Computed values

Ga2SeSTe (space group Cc) (under +3% shear between [010] and [001]) was studied in LDA, where its median optical transition energy E<sub>med</sub> equals 4.607 eV.
Bi<sub>2</sub>InO<sub>4</sub>F (space group C2/m) (under biaxial strain of +1.6% in the (001) plane, other dimensions fixed) was studied in GGA-PBEsol, where its median optical transition energy E<sub>med</sub> equals 5.921 eV, its strain energy equals 4.283 meV per atom and its avg. in-plane stress (+ = tension) equals 3.696 GPa.